First-principles data

We ran r2SCAN+rVV10 on rev-vdW-DF2 geometries on an ordered monolayer of the phosphonic acid C4H11O3P (R-PO(OH)2 → RPO3H* + H*, R = butyl, H* on a surface anion) on clean monoclinic HfO2(-111) (4.58 molecules per nm², 2 per cell) (remark: this kind of calculation missed its lab check; such changes were mostly too negative; a proton has passed between the heads, so the equation gives their average form) and found that its Φ_coated − Φ_uncoated (step in E_vac at zero band bending) is -1.39 eV.
When an ordered monolayer of the thiol C2H6S (R-SH → RS* + ½ H2, R = ethyl) on (110) face of bare molybdenum (3.58 molecules per nm², 1 per cell) is calculated with optB88-vdW on rev-vdW-DF2 geometries (remark: this kind of calculation missed its lab check; such changes were mostly too negative; noisy by about 0.05 eV), the change in work function after coating (Δφ) is -1.68 eV.
We ran rev-vdW-DF2 on an ordered monolayer of the phosphonic acid C11H26NO3P (R-PO(OH)2 → RPO3H* + ½ H2, R = 11-aminoundecyl) on (0001) face of bare ruthenium (3.17 molecules per nm², 1 per cell) (remark: this kind of calculation missed its lab check; such changes were mostly too negative) and found that its change in work function after coating (Δφ) is -2.63 eV.
We ran BEEF-vdW on rev-vdW-DF2 geometries on an ordered monolayer of the phosphonic acid C11H25O3P (R-PO(OH)2 → RPO3H* + H*, R = undecyl, H* on a surface anion) on bare anatase TiO2(101) slab (5.17 molecules per nm², 2 per cell) (remark: this kind of calculation missed its lab check; such changes were mostly too negative; protons moved, so the layer isn't quite the equation's product) and found that its Φ_coated − Φ_uncoated (step in E_vac at zero band bending) is -1.40 eV.
We ran r2SCAN+rVV10 on rev-vdW-DF2 geometries on an ordered monolayer of the alkyne C6H10 (R-C≡CH → RCC* + ½ H2, R = butyl) on (100) face of bare copper (4.51 molecules per nm², 2 per cell) (remark: this kind of calculation missed its lab check; such changes were mostly too negative) and found that its change in work function after coating (Δφ) is -1.76 eV.
We ran BEEF-vdW on rev-vdW-DF2 geometries on an ordered monolayer of the thiol C10H5F17S (R-SH → RS* + H*, R = 1H,1H,2H,2H-perfluorodecyl, H* on a surface anion) on clean Cu2O(111) surface (1.61 molecules per nm², 1 per cell) (remark: this kind of calculation missed its lab check; such changes were mostly too negative; a non-stoichiometric surface may be more stable; includes a rearrangement of the surface) and found that its Φ_coated − Φ_uncoated (step in E_vac at zero band bending) is -0.40 eV.
When an ordered monolayer of the phosphonic acid C4H11O3P (R-PO(OH)2 → RPO3H* + ½ H2, R = butyl) on bare Co(0001) (3.81 molecules per nm², 1 per cell) is calculated with optB88-vdW on rev-vdW-DF2 geometries (remark: this kind of calculation missed its lab check; such changes were mostly too negative; noisy by about 0.05 eV), the change in work function after coating (Δφ) is -1.45 eV.
When an ordered monolayer of the carboxylic acid C13H23F3O2 (R-COOH → RCOO* + H*, R = 12,12,12-trifluorododecyl, H* on a surface anion) on pristine α-Al2O3(0001) (2.56 molecules per nm², 1 per cell) is calculated with BEEF-vdW on rev-vdW-DF2 geometries (remark: this kind of calculation missed its lab check; such changes were mostly too negative), the Φ_coated − Φ_uncoated (step in E_vac at zero band bending) is -0.96 eV.
When an ordered monolayer of the thiol C2H6S (R-SH → RS* + ½ H2, R = ethyl) on (111) face of bare nickel (4.81 molecules per nm², 1 per cell) is calculated with optB88-vdW on rev-vdW-DF2 geometries (remark: this kind of calculation missed its lab check; such changes were mostly too negative; noisy by about 0.05 eV), the change in work function after coating (Δφ) is -2.02 eV.
When an ordered monolayer of the silanetriol C18H40O3Si (O-H* + R-Si(OH)3 → O-Si(OH)2R* + H2O, R = octadecyl) on (0001)-oriented β-Si3N4 functionalized with OH (6.0 nm⁻²) and NH (6.0 nm⁻²) (4 molecules per nm², 2 per cell) is calculated with r2SCAN+rVV10 on rev-vdW-DF2 geometries (remark: this kind of calculation missed its lab check; such changes were mostly too negative; the silanes aren't cross-linked), the Φ_coated − Φ_uncoated (step in E_vac at zero band bending) is -1.41 eV.
We ran r2SCAN+rVV10 on rev-vdW-DF2 geometries on an ordered monolayer of the phosphonic acid C11H25O3P (R-PO(OH)2 → RPO3H* + ½ H2, R = undecyl) on clean TiN(100) surface (4.48 molecules per nm², 2 per cell) (remark: this kind of calculation missed its lab check; such changes were mostly too negative) and found that its change in work function after coating (Δφ) is 0.53 eV.
When an ordered monolayer of the thiol C12H10S (R-SH → RS* + ½ H2, R = biphenyl-4-yl) on (110) face of bare tungsten (4.72 molecules per nm², 2 per cell) is calculated with r2SCAN+rVV10 on rev-vdW-DF2 geometries (remark: this kind of calculation missed its lab check; such changes were mostly too negative), the change in work function after coating (Δφ) is -2.06 eV.
When an ordered monolayer of the amine C8H19N (R-NH2 → RNH2*, R = octyl) on clean monoclinic WO3(001) (1.84 molecules per nm², 1 per cell) is calculated with optB88-vdW on rev-vdW-DF2 geometries (remark: this kind of calculation missed its lab check; such changes were mostly too negative), the Φ_coated − Φ_uncoated (step in E_vac at zero band bending) is -1.27 eV.
We ran r2SCAN+rVV10 on rev-vdW-DF2 geometries on an ordered monolayer of the carboxylic acid C3H6O2 (R-COOH → RCOO* + H*, R = ethyl, H* on a surface anion) on clean monoclinic ZrO2(-111) (4.51 molecules per nm², 2 per cell) (remark: this kind of calculation missed its lab check; such changes were mostly too negative) and found that its Φ_coated − Φ_uncoated (step in E_vac at zero band bending) is -0.87 eV.
We ran r2SCAN+rVV10 on rev-vdW-DF2 geometries on an ordered monolayer of the carboxylic acid C13H26O2 (R-COOH → RCOO* + ½ H2, R = dodecyl) on (111) face of bare gold (4.58 molecules per nm², 1 per cell) (remark: this kind of calculation missed its lab check; such changes were mostly too negative; without the herringbone reconstruction) and found that its change in work function after coating (Δφ) is -0.74 eV.
When an ordered monolayer of the silanetriol C11H24O3Si (O-H* + R-Si(OH)3 → O-Si(OH)2R* + H2O, R = undec-10-enyl) on α-quartz SiO2(0001) surface with a geminal silanol density of 9.7 nm⁻² (4.87 molecules per nm², 1 per cell) is calculated with optB88-vdW on rev-vdW-DF2 geometries (remark: this kind of calculation missed its lab check; such changes were mostly too negative; the silanes aren't cross-linked; includes a rearrangement of the surface), the Φ_coated − Φ_uncoated (step in E_vac at zero band bending) is -1.02 eV.
We ran optB88-vdW on rev-vdW-DF2 geometries on an ordered monolayer of the phosphonic acid C10H6F17O3P (R-PO(OH)2 → RPO3H* + ½ H2, R = 1H,1H,2H,2H-perfluorodecyl) on bare Ag(111) (3.47 molecules per nm², 1 per cell) (remark: this kind of calculation missed its lab check; such changes were mostly too negative; noisy by about 0.05 eV) and found that its change in work function after coating (Δφ) is 1.22 eV.